First-principles data

Task: estimate the DFT (PBEsol) result for the (010) surface of PuOsB4 (space group Cmmm) (9.4 Å film) (remark: not the ground state).
Answer: surface energy 2.95 J/m2

Task: estimate the hybrid DFT (HSE06) result for a (110)-oriented surface of Sc₂PtPd (space group Fm3̄m, No. 225) (9.2 Å thin film).
Answer: work function 3.64 eV